Calculations on wurtzite GeC (P63mc, hexagonal) with PBE yield a ΔHf of 0.38 eV per atom.

With LDA, we obtain for Pb3C2Ge (P3m1) (remark: doubtful: it includes the strain energy of another functional's geometry) a ΔHf of 1.18 eV per atom.

With r²SCAN+rVV10, we obtain for Sn4SSe2Te (Pm, monoclinic) (remark: doubtful: it includes the strain energy of another functional's geometry) a ΔHf of -0.43 eV per atom.

Calculations on Ta2Nb4C3 (tantalum niobium carbide) (Cm, monoclinic) with PBEsol yield a ΔHf of -0.59 eV per atom.

Calculations on the Lu-Au-Cd compound Lu6AuCd (Pm-3, cubic) with AM05 (remark: doubtful: it includes the strain energy of another functional's geometry) yield a ΔHf of -0.09 eV per atom.

Calculations on Cd3HgSe3Te (P3m1, trigonal) with PET-OMAD-S (machine-learned potential) yield a ΔHf of -0.43 eV per atom.

Calculations on NdFe6Si6 (neodymium iron silicide) (P6/mmm, hexagonal) with PBE yield a ΔHf of -0.41 eV per atom.

Calculations on Pb3WS6 (Fm-3m) with PET-MAD-S 1.6 (machine-learned potential) yield a ΔHf of -0.22 eV per atom.

With MACE-MPA-0+D3(BJ) (machine-learned potential), we obtain for InAgP2O6 (C2, monoclinic) a ΔHf of -1.67 eV per atom.

With PBE, we obtain for Ti6AlN7 (titanium aluminum nitride) (C2/m, monoclinic) a ΔHf of -1.60 eV per atom.

Calculations on the Li-Pd-Sn compound LiPd2Sn2 (P4/nmm, tetragonal) with r²SCAN (remark: doubtful: it includes the strain energy of another functional's geometry) yield a ΔHf of -0.38 eV per atom.

Calculations on GaAl2B2N5 (R3m, rhombohedral) with LDA (remark: doubtful: it includes the strain energy of another functional's geometry) yield a ΔHf of -1.17 eV per atom.